Compound & Symmetry & Method & Formation energy [eV/atom] \\
\hline
ZrGa & Pnma, #62 & DFT-r2SCAN & -0.72 \\
BaZnGeSe4 & Ama2, #40 & r²SCAN+rVV10 & -1.11 \\
cesium aluminate (CsAlO2) & Fd-3m, #227 & DFT-HSE06 & -2.59 \\
SrCdGe & Pnma, #62 & DFT-r2SCAN & -0.56 \\
RuCd3Zn4Sn8Sb16 & I-4, #82 & r²SCAN+rVV10 & -0.02 \\
NaSrSb & Pnma, #62 & DFT-r2SCAN & -1.03 \\
BaIr2In9 & P6/mmm & r²SCAN+rVV10 & -0.39 \\
TiTaN3 & P21/c, #14 & DFT-HSE06 & -1.17 \\
BaAgIn3 & I4mm, #107 & DFT-r2SCAN & -0.47 \\
Li2SrPbO4 & I-42m, #121 & DFT-r2SCAN & -1.95 \\
Gd3YO6 & Ia-3, #206 & DFT-HSE06 & -3.60 \\
Zr3TlC & Cmcm, #63 & DFT-r2SCAN & -0.60 \\